DFT results

crystal	space group	system	method	remark	result
Al3RhHf2	R-3m	germanium dopant on an aluminum site, 8.33% Ge doping	HSE	-	density of states within about 0.4 eV of the Fermi level 0.503 states/eV per atom
NbZr2CN2	I4/mmm	-	r²SCAN-L	-	calculated band gap 0.00 eV
FeNa2Se2	Ibam	neutral selenium vacancy, 30-atom host supercell	HISS	not the ground state	net spin moment of the cell 22 μB; largest spin moment on one atom 3.552 μB
SbPbF7	P-1	-	DD-r²SCANH	-	calculated widest gap near the Fermi level 7.587 eV; calculated gap between filled and empty levels 7.587 eV
ordered Ge0.6Si0.4	I-4m2	bismuth dopant on a silicon site (site 1 of 2), 1 of 20 replaced	r²SCAN	-	substitution energy 1.60 eV
GaPd4Y5	P4/mmm	-	SG4	-	density of states within about 0.4 eV of the Fermi level 0.614 states/eV per atom
In2Y6NO	Fm-3m	sulfur dopant on a nitrogen site, 14.3% S doping	HSE	-	density of states within about 0.4 eV of the Fermi level 0.416 states/eV per atom
Sc2Ge2Te5(010) surface	Cm	thickness t = 5.8 Å	r²SCAN	-	electron affinity 3.64 eV
InIrSc2O8	Cmmm	neutral iridium on the scandium site, 24-atom host supercell	r²SCAN	-	mean outward shift of the defect site's first shell of neighbours -0.127 Å; largest shift of a host atom 0.185 Å
Ga2Cu2TeS3	C2	-	TASK	-	hole mass (harmonic mean over directions) 0.434 m_e
Fe8Ni	I4/mmm	-	PET-OMat-S (machine-learned potential)	-	bulk modulus 139 GPa
Zr6HfSc	P-6m2	neutral zirconium interstitial, 24-atom host supercell	OFR2	-	density of states within about 0.4 eV of the Fermi level 1.070 states/eV per atom
VMg2I6	C2/m	isolated sheet, 1L	r²SCAN+rVV10	-	formation energy -1.31 eV per atom
BiScS2(010) surface	C2/c	thickness t = 3.6 Å	r²SCAN+SOC	-	ionization potential 5.55 eV
InHfMg2	P4/mmm	gallium dopant on an indium site, 1 of 8 replaced	HSE	-	substitution energy -0.16 eV
Sn2VSe6	R-3	isolated sheet, 1L	HSE12s	not the ground state; doubtful	density of states within about 0.2 eV of the Fermi level 0.243 states/eV per atom